{"formula": "SiC", "sg": "P63mc", "case": "interstitial N at the C core of the Frank partial of vacancy type, 4H polytype, Burgers vector 1/4[0001], line along ⟨11-20⟩, fault plane (0001), lowest core structure found, one defect per 12.3 Å of line", "xc": "r2SCAN", "remark": "this method missed its lab check in Si; the clean core has a lower form, which was corrected for; the core shifts or is rebuilt, so it depends on the defects' spacing", "defect–dislocation binding energy at E_F = E_V + 0.57 eV, positive for attraction [eV]": 4.87, "defect–dislocation binding energy at E_F = E_V + 1.74 eV, positive for attraction [eV]": 4.00}